First-principles data

compound; symmetry; case; functional; remark; result
Li3Ti3Ta2Co5Ge5; R3m; -; r²SCAN; -; B0 169 GPa
rutile GeO2; P42/mnm; carriers: electrons; PBEsol, with HSE06's band energies; -; "acoustic phonon contribution to electron resistivity (to the nearest 5%) 5 %; m*_DOS (electrons, HSE06 bands) 0.28 m0"
Ag2Be9S10; P-4m2; -; r²SCAN; -; "modulus of rigidity 51 GPa; Young's modulus E 130 GPa"
γ-molybdenum monocarbide; P-6m2; -; r2SCAN, from the optical spectrum; -; free-carrier plasma energy 4.17 eV
MgHg2ZnSe4; I-42m; bands: hse06, direction: fastest, kelvin: 300, field: 100, length: 50; ensemble Monte Carlo (on r2SCAN's valleys corrected by HSE06); -; "maximum of the electron velocity–field curve 1.72 10⁷ cm/s; transient electron drift velocity averaged over the initial 50 nm at 100 kV/cm 3.95 10⁷ cm/s"
Hg6Cd2ZrTi7O24; R3; -; r2SCANh; without LO-TO splitting; maximum zone-center phonon frequency (no LO-TO splitting) 820 cm-1
LuYSbS; R3m; -; Meep, on r2SCAN; -; "WGP ER (λ = 193 nm) 23.4 dB; WGP transmittance at 193 nm 28 %"
FeCu(101); P4/mmm; -; r²SCAN; -; workfunction 4.80 eV